{"formula": "dried amorphous SiO2, with strained, exposed Si and 1.4 free OH per nm²", "case": "O atom (bonded to C, and to Si of the surface) of intact adsorbed butanal, coverage 0.69 per nm²", "xc": "PBEsol ΔSCF on r²SCAN+rVV10 geometries", "remark": "its lab check passed, but had no case like this; one small patch, and a learned potential made the glass; the surface is metastable, as it has a lower form; at best metastable, as a reacted form is lower; less sure, as electrons probably drifted into a level that the hole pulls down", "O 1s BE (vs. E_vac of the adsorbate-free surface, one-point calibration to experiment) [eV]": 540.55, "ΔE_B(O 1s) relative to the substrate line [eV]": 2.37}
{"formula": "hydroxyl-covered monoclinic HfO2(-111) with OH densities of 2.3 nm⁻² (terminal) and 2.3 nm⁻² (bridging)", "case": "surface O atom (bonded to Hf, and to Si of the adsorbate; accepting an H bond from O; level with the adsorbate-free surface's top heavy atom) beside the adsorbed product of the step O-H* + SiPh(OMe)3 → O-SiPh(OMe)2* + MeOH, surface coverage 0.76 nm⁻²", "xc": "r²SCAN ΔSCF on r²SCAN+rVV10 geometries", "remark": "its lab check passed, but had no case like this; the product may have lower forms", "O 1s BE (vs. E_vac of the adsorbate-free surface, one-point calibration to experiment) [eV]": 535.18, "ΔE_B(O 1s) relative to the substrate line [eV]": -0.02, "O 1s core-level shift excluding final-state screening, relative to the same line of the substrate [eV]": -0.58, "final-state contribution to the O 1s core-level shift relative to the substrate peak [eV]": 0.56}
{"formula": "hydroxylated α-Al2O3 (0001) facet with bridge-bonded OH at a surface concentration of 15.3/nm²", "case": "surface O atom (bonded to H and Al, and to Al of the adsorbate; donating 2 H bonds to O; 0.2 Å above the adsorbate-free surface's top heavy atom) beside intact adsorbed AlMeCl2, surface coverage 0.73 nm⁻²", "xc": "HSE06 ΔSCF on r²SCAN+rVV10 geometries", "remark": "its lab check passed, but had no case like this", "O 1s BE (vs. E_vac of the adsorbate-free surface, one-point calibration to experiment) [eV]": 536.58, "ΔE_B(O 1s) relative to the substrate line [eV]": 2.42}